{"compound": "Pd4Tl3", "space_group": "No. 148", "method": "DFT-r2SCAN", "N(E) within ~0.4 eV of EF [states/eV per atom]": 0.360}
{"compound": "Ir2Ga5", "space_group": "No. 15", "system": "-3% strain applied along the [010] axis", "method": "DFT-PBEsol", "N(E) within ~0.4 eV of EF [states/eV per atom]": 0.190, "strain energy [meV atom⁻¹]": 8.429, "σ (uniaxial, tension positive) [GPa]": -5.696}